First-principles data

Pt7MnLa2P3 (No. 119) by DFT (r2SCAN) → density of electronic states at ε_F 0.40 per eV per atom